According to PET-OMat-S (machine-learned potential), Ti2CrN3 in No. 164 has a cell volume per atom of 9.3 Å³/atom.